DFT results

MgBe2S3 [Cc], (010) surface plane, 10.9 Å thick layer by HLE17 => IP 7.60 eV
In2Ga2S5Se [C2], (100) surface plane, 13.9 Å thick layer by DFT-r2SCAN (remark: doubtful: the cells may differ in a second way, such as a distortion that only some of them made, so their differences needn't come from the stated change) => IP 6.41 eV
Ga2GeSe [I-42d], (110) surface plane, 10.1 Å thick layer by vdW-DF-cx => IP 4.76 eV
ScIn3GaN5 [Imm2], (100) surface plane, 5.2 Å thick layer by DFT-r2SCAN (remark: doubtful: the cells may differ in a second way, such as a distortion that only some of them made, so their differences needn't come from the stated change) => IP 4.44 eV
Sr2Zr3O8 [C2/m], (110) surface plane, 5.6 Å thick layer by r2SCAN+D3(BJ) => IP 5.70 eV
CsSrBr3 [R3c], (11-20) surface plane, 16.7 Å thick layer by SCAN+rVV10 => IP 6.86 eV
K3LaBr6 [R-3], (11-20) surface plane, 16.5 Å thick layer by DFT-PBEsol => IP 6.21 eV
Hf3TiS5Se3 [Cm], sheet, 1 layer by HSE06+D3(BJ) (remark: doubtful) => IP 6.45 eV
KAuS3 [C2/c], (001) surface, 13.8 Å film by DFT-HSE06 => IP 5.42 eV
Fr2TeS2 [Cmc21], (110) surface, 19.2 Å film by DFT-HSE06 => IP 4.01 eV
GeBi2S2Te2 [R3m], nanosheet, 1 monolayer by HSE12s (remark: doubtful) => IP 5.15 eV
β-RbCuC2, (110) surface plane, 12.6 Å thick layer by DFT-HSE06 => IP 5.26 eV
RaTe [Fm-3m], (110) surface plane, 12.6 Å thick layer by SCAN+rVV10 => IP 3.93 eV
Sn2GeSe3 [P3m1], (11-20) surface plane, 6.2 Å thick layer by DFT-r2SCAN => IP 4.87 eV
SrGeN2 [P21/c], (001) surface plane, 13.1 Å thick layer by HSE12s+SOC => IP 3.86 eV
CaO2 [C2/c], (010) surface plane, 5.3 Å thick layer by DFT-r2SCAN => IP 3.18 eV
SnTe [Pnma], sheet, 1 layer by DFT (LDA) => IP 4.40 eV
CaLaAsSe [R3m], (11-20) surface plane, 8.6 Å thick layer by BEEF-vdW => IP 4.16 eV
In3Ga2P4Sb [Cm], (010) surface plane, 6.2 Å thick layer by r2SCAN+D3(BJ)-ATM => IP 5.36 eV
Ag2HgSiS3Se [Cm], (010) surface plane, 7.9 Å thick layer by DFT-HSE06 => IP 6.69 eV
CoSb2F12 [P-1], sheet, 1 layer by r2SCAN+rVV10 => IP 8.34 eV
TlAlPo2 [I4/mcm], (101) surface plane, 8.1 Å thick layer by DFT-PBEsol => IP 4.68 eV
Ga2BAs2Sb [Imm2], (100) surface plane, 5.8 Å thick layer by HSEsol+SOC => IP 5.49 eV
CuAsO2, neutral V_O in a sheet, 32-site supercell by DFT-HSE06 (remark: doubtful) => IP 5.08 eV
WMoSe2Te2, neutral Te vacancy in a sheet, 36-atom cell by DFT (LDA) (remark: doubtful) => IP 5.30 eV
GdSI, Bi_S in a sheet, sublattice concentration 1/12 by DFT-HSE06 (remark: doubtful) => IP 6.17 eV
NaBeP [P4/nmm], (100) surface plane, 5.6 Å thick layer by N12-SX => IP 4.02 eV
CsI2Br [Pnma], (001) surface plane, 4.8 Å thick layer by TASK => IP 6.41 eV
Ca2AsH [P4/nmm], (100) surface, 10.9 Å film by r2SCAN+D3(BJ) => IP 2.99 eV
SiS2, (010)-oriented film, ≈12 Å thick, S → O substitution at the outermost S sites by DFT-r2SCAN => IP 7.23 eV
InAl3PAs3 [P3m1], (11-20) surface plane, 6.1 Å thick layer by DFT-HSE06 => IP 5.86 eV
BaSiTe3 [P-1], (100) surface plane, 5.6 Å thick layer by SCAN+rVV10 => IP 5.15 eV